Zr2Ti2W3N7 (space group R3m), on the lattice of Zr2Ti2Cr3N7
functional: optPBE-vdW
DOS within ~0.4 eV of E_F: 0.435 states/eV per atom

Y5Ge3 (space group P63/mcm, hexagonal)
functional: AM05
DOS within ~0.4 eV of E_F: 0.649 states/eV per atom

CoPt2Ni9 (space group P-3m1, trigonal)
functional: DFT-PBEsol
DOS within ~0.4 eV of E_F: 1.436 states/eV per atom
spin polarisation of the electronic states near the Fermi level: -58.38 %
maximum spin magnetic moment on a single atom: 1.881 μ_B

CoAl6 (space group R-3m, rhombohedral), AFM stacking of FM (0001) layers
functional: DFT-r2SCAN
DOS within ~0.4 eV of E_F: 0.420 states/eV per atom
maximum spin magnetic moment on a single atom: 0.955 μ_B

Mo12Al3Ir (space group Fm-3, cubic), in the Mo12Co3Ir lattice
functional: DFT-PBEsol
DOS within ~0.4 eV of E_F: 0.673 states/eV per atom

Cu3Ag6In2 (space group C2/m, monoclinic), in the Au3Ag6In2 lattice
functional: DFT (LDA)
DOS within ~0.4 eV of E_F: 0.305 states/eV per atom

Ta2Pt2S6TeSe (space group Cm, monoclinic)
functional: vdW-DF
DOS within ~0.4 eV of E_F: 0.363 states/eV per atom

AuLi2 (space group Pnma, orthorhombic)
functional: DFT-r2SCAN
DOS within ~0.4 eV of E_F: 0.297 states/eV per atom
total energy with respect to the Immm structure: 2.16 meV per atom